DFT results

HSE06 on r2SCAN+rVV10 geometries run on Si-doped, O-deficient polar orthorhombic Pca2_1 ZrO₂ with Si on 3.12% of cation sites and uncompensated vacancies on 1.56% of O sites, zero external stress, single Zr₃₁SiO₆₃ SQS cell, concerted ferroelectric switching by O migration across the cation layers via Pbcm (remark: not checked against measurements) finished: switching barrier = 172.1 meV per formula unit
r2SCAN run on wurtzite AlN doped with 16.7% Gd on the cation sites, 0 GPa, one Al₄₀Gd₈N₄₈ quasirandom supercell, spatially uniform +P to −P switching through P6_3/mmc (remark: not checked against measurements) finished: switching barrier = 274.0 meV per formula unit, energy of the reversed state relative to the start, with the dopants left in place = 7.0 meV per formula unit
LDA run on polar o-HfO₂ with 9.38% of the cations replaced by Ba and 4.69% of the O sites left vacant as compensation, σ = 0, Hf₂₉Ba₃O₆₁ SQS (one configuration), homogeneous P reversal through P4_2/nmc (remark: not checked against measurements; a more distorted form of the stress-free polar phase is lower; the tetragonal structure is no minimum here, so the path may pass by others) finished: switching barrier = 56.3 meV per formula unit, energy of the reversed state relative to the start, with the dopants left in place = 51.3 meV per formula unit, spontaneous polarization (half the charge switched along c) = 40.2 μC/cm²
HSE06 on r2SCAN+rVV10 geometries run on polar o-Hf₀.₅Zr₀.₅O₂ with 6.25% of the cations replaced by La and 1.56% of the O sites left vacant as compensation, film orientation (111), -1% biaxial strain, single quasi-random Hf₁₅Zr₁₅La₂O₆₃ supercell, lowest unconstrained path located for switching 32 formula units (remark: not checked against measurements) finished: switching barrier = 48.5 meV per formula unit